Calculated properties

We ran r²SCAN on Ge3ScY in No. 194 (remark: the magnetic order is undecided) and found that its net magnetization is 0.09 μ_B/atom.
When GaGe7NbTi3 in No. 44 is calculated with r²SCAN, the net magnetization is 0.00 μ_B/atom.
When AuCNbTa in No. 166 is calculated with r²SCAN, the net magnetization is 0.00 μ_B/atom.
When N12Nb7V in No. 6 is calculated with r²SCAN, the net magnetization is 0.00 μ_B/atom.
When BiCs3O3 in No. 217 is calculated with HSE, the net magnetization is 0.00 μ_B/atom.
When AsBa4LaS16Sr12 in No. 2 is calculated with r2SCAN+rVV10, the net magnetization is 0.00 μ_B/atom.
When Pb7SnTe8 in P-1 is calculated with r2SCAN+rVV10, the net magnetization is 0.00 μ_B/atom.
We ran r²SCAN on chromium diphosphide in No. 12 and found that its net magnetization is 0.00 μ_B/atom.
When K2VSbS5 in Pnma is calculated with r2SCAN+rVV10, the net magnetization is 0.00 μ_B/atom.
We ran r²SCAN on BaPt2Sn in No. 194 and found that its net magnetization is 0.00 μ_B/atom.
When Cs4GeSiAs4 in I222 is calculated with r²SCAN, the net magnetization is 0.00 μ_B/atom.
When CoCu11Ni4 in No. 166 is calculated with r²SCAN (remark: the magnetic order is undecided), the net magnetization is 0.28 μ_B/atom.